| Compound | Case | Theory | ΔE<sub>relax</sub> (anion, neutral geometry → anion geometry) [eV] |
|---|---|---|---|
| gaseous SiCpF2 | name: (cyclopentadienyl)difluorosilicon | ωB97M-V//ωB97X-D3(BJ) | -0.99 |